| formula | method | remark | n-type Schottky barrier [eV] | p-type Schottky barrier [eV] |
|---|---|---|---|---|
| Pd4Se(001) on top of MgSb2O6(001) | r2SCAN+rVV10 with HSE06 band edges | this method failed a lab check: a barrier's change between two metals on one substrate | 1.20 | 2.07 |
| monolayer SnO on Sb(0001) | r2SCAN+rVV10 with HSE06 band edges | this method failed a lab check: a barrier's change between two contacts, against spectra | 1.78 | 2.21 |
| Fe(100) on top of LiF(100) | r2SCAN+rVV10 with HSE06 band edges | this method failed a lab check: a barrier's change between two metals on one substrate | 4.44 | 7.41 |
| monolayer MoSi2N4 on VN(100) | r2SCAN+rVV10 with HSE06 band edges | this method failed a lab check: a barrier's change between two contacts, against spectra | 0.127 | 2.25 |
| cubic TaN(100) on top of YF3(010) | r2SCAN+rVV10 with HSE06 band edges | this method failed a lab check: a barrier's change between two metals on one substrate | 2.16 | 8.15 |
| GaAs(110) with an Os overlayer | r2SCAN with HSE06 band edges | this method failed a lab check: a barrier's change between two contacts on one III–V crystal; this method failed a lab check: a barrier's change between two nitrides or other such compounds on Si or Ge | 0.514 | 0.712 |
| HoTl(110) on top of CaF2(110) | r2SCAN+rVV10 with HSE06 band edges | this method failed a lab check: a barrier's change between two metals on one substrate; 4f levels left out | 1.39 | 8.10 |
| NbP(001) on top of Th2N2Te(103) | r2SCAN+rVV10 with HSE06 band edges | this method failed a lab check: a barrier's change between two metals on one substrate | 0.561 | 1.48 |